GLLB-SC run on orthorhombic perovskite barium metaplumbate, +0.5% uniaxial strain parallel to [100] (remark: doubtful) finished: hole conductivity effective mass (directional harmonic mean) = 0.675 m_e
DFT (LDA) run on indium gallium aluminum oxide (InGaAl₂O₆) (Cm), under biaxial strain of -0.75% in the (010) plane finished: hole conductivity effective mass (directional harmonic mean) = 2.734 m_e, strain energy E_s = 1.295 meV per atom, average in-plane stress (tensile positive) = -2.674 GPa